Computed values

[r2SCAN] Au3PdMg4 in R-3m, (01-18) facet, Au3PdMg4 termination above Au3PdMg4: E_vac − E_F = 4.10 eV
[r²SCAN on a learned potential's paths] δ-WC, carbon vacancy diffusion, path: the easiest: migration energy = 3.72 eV
[DD-RSH-CAM] CdYCsSe3 in Cmcm, N_Se center, site 4c at 0 0.94 0.25: (3+/2+) charge transition level above the VBM = 0.28 eV, (3+/2+) charge transition level below the CBM = 3.50 eV, (0/-) charge transition level above the VBM = 1.11 eV, (0/-) charge transition level below the CBM = 2.67 eV
[r²SCAN with HSE06 band edges] Sc2KF7 in Cmmm, Zn_Sc center, in the growth that favours it most (remark: further charges may be stable): E_f(q = 0, E_F = E_VBM) = 0.58 eV, E_f(q = -1, E_F = E_VBM) = 3.57 eV